Calculated properties

vanadium disilicide (VSi2) (space group I4/mmm), substitutional Pb impurity at the Si site (Pb_Si), 1 of 18 replaced by DFT-HSE06 -> density of electronic states g(E) within roughly 0.4 eV on either side of the Fermi level 0.321 states/eV per atom
Fe13Ge3 (space group Pm-3m) by DFT-r2SCAN -> density of electronic states g(E) within roughly 0.4 eV on either side of the Fermi level 0.642 states/eV per atom, near-EF spin polarization -44.18 %, maximum site-projected spin moment 2.875 μ_B
Pd7Au (space group Fm-3m), Pt substituting for Pd (next to 2 Au and 10 Pd), 1 in 28 by DFT-r2SCAN -> density of electronic states g(E) within roughly 0.4 eV on either side of the Fermi level 1.468 states/eV per atom
cobalt monoselenide (CoSe) (space group P-3m1), substitutional Te impurity at the Se site (Te_Se), 1 of 18 replaced by rVV10 -> density of electronic states g(E) within roughly 0.4 eV on either side of the Fermi level 1.069 states/eV per atom
TiCrIr6 (space group P-6m2), substitutional Fe impurity at the Ir site (Fe_Ir) (site 2 of 2), 1 of 18 replaced by v2-sregTM -> density of electronic states g(E) within roughly 0.4 eV on either side of the Fermi level 0.678 states/eV per atom, near-EF spin polarization 3.37 %, M_tot per cell 3.91 μ_B, maximum site-projected spin moment 2.548 μ_B
BaPd4BiP2 (space group P4/mmm), substitutional Pb impurity at the Bi site (Pb_Bi), 1 of 4 replaced by rMS-RPBEl -> density of electronic states g(E) within roughly 0.4 eV on either side of the Fermi level 0.610 states/eV per atom
Rh2PdSn (space group I4/mmm), neutral vacancy on the Pd sublattice (V_Pd), calculated in a cell of 32 atoms by OFR2 -> density of electronic states g(E) within roughly 0.4 eV on either side of the Fermi level 1.069 states/eV per atom
MoRh2Al (space group P4/mmm), neutral O interstitial defect (O_i), calculated in a cell of 32 atoms by TM -> density of electronic states g(E) within roughly 0.4 eV on either side of the Fermi level 0.462 states/eV per atom
Mn4AlGe (space group Pmc2_1), neutral Ge antisite on the Mn site (Ge_Mn) (next to 3 Al, 2 Ge and 7 Mn), calculated in a cell of 24 atoms by DFT (LDA) -> density of electronic states g(E) within roughly 0.4 eV on either side of the Fermi level 0.961 states/eV per atom, near-EF spin polarization -4.26 %, M_tot per cell 35.59 μ_B, maximum site-projected spin moment 2.784 μ_B
Hf2Ti2CN3 (space group P4/mmm), neutral N vacancy (next to 4 Hf and 2 Ti), 32-atom cell by DFT-PBEsol -> density of electronic states g(E) within roughly 0.4 eV on either side of the Fermi level 0.360 states/eV per atom
Hf4Zr10Ta2ON15 (space group P1) by DFT-PBEsol -> density of electronic states g(E) within roughly 0.4 eV on either side of the Fermi level 0.285 states/eV per atom
Ca6Pd5Ag (space group Cmmm), neutral Pd vacancy (site 3 of 3), 36-atom cell by DFT-PBEsol -> density of electronic states g(E) within roughly 0.4 eV on either side of the Fermi level 0.367 states/eV per atom
Y8AuGe5 (space group I-4) by DFT-HSE06 -> density of electronic states g(E) within roughly 0.4 eV on either side of the Fermi level 0.396 states/eV per atom
tungsten hemicarbide (W2C) (space group P-31m), substitutional Sb impurity at the W site (Sb_W), 1 of 18 replaced by optB88-vdW -> density of electronic states g(E) within roughly 0.4 eV on either side of the Fermi level 0.521 states/eV per atom
La4Zn3Si5 (space group P-6m2), substitutional In impurity at the Zn site (In_Zn) (site 2 of 2), 1 of 9 replaced by DFT-HSE06 -> density of electronic states g(E) within roughly 0.4 eV on either side of the Fermi level 0.345 states/eV per atom
full-Heusler FeCo2Ge, substitutional Ti impurity at the Ge site (Ti_Ge), 1 of 8 replaced by DFT-PBEsol (remark: doubtful) -> density of electronic states g(E) within roughly 0.4 eV on either side of the Fermi level 0.985 states/eV per atom, near-EF spin polarization -63.31 %
Ta2NbWS8 (space group P3m1), substitutional Sb impurity at the Ta site (Sb_Ta) (site 2 of 2), 1 of 6 replaced by MGGAC -> density of electronic states g(E) within roughly 0.4 eV on either side of the Fermi level 0.464 states/eV per atom
L11 AuCu, substitutional Ni impurity at the Au site (Ni_Au), 1 of 16 replaced by DFT-HSE06 -> density of electronic states g(E) within roughly 0.4 eV on either side of the Fermi level 0.262 states/eV per atom
SrRhAl4Si2 (space group P4/mmm), Ag substituting for Rh, 12.5% Ag by DFT-HSE06 -> density of electronic states g(E) within roughly 0.4 eV on either side of the Fermi level 0.195 states/eV per atom
Ca3Ni2Zn2Sb4 (space group P-3m1), neutral vacancy on the Ni sublattice (V_Ni), calculated in a cell of 33 atoms by HSE12s -> density of electronic states g(E) within roughly 0.4 eV on either side of the Fermi level 0.137 states/eV per atom, near-EF spin polarization -11.35 %, M_tot per cell 4.264 μ_B, maximum site-projected spin moment 0.960 μ_B
Y2PtSi3 (space group P6/mmm) by DFT-PBEsol -> density of electronic states g(E) within roughly 0.4 eV on either side of the Fermi level 0.333 states/eV per atom
Sr2Au2Al (space group Fdd2), neutral O interstitial defect (O_i), calculated in a cell of 30 atoms by r²SCAN+rVV10 -> density of electronic states g(E) within roughly 0.4 eV on either side of the Fermi level 0.482 states/eV per atom
Zr2AlC (space group R-3m) by PBEsol+SOC -> density of electronic states g(E) within roughly 0.4 eV on either side of the Fermi level 0.423 states/eV per atom
Ni4PdSn (space group P-1) by BEEF-vdW -> density of electronic states g(E) within roughly 0.4 eV on either side of the Fermi level 1.417 states/eV per atom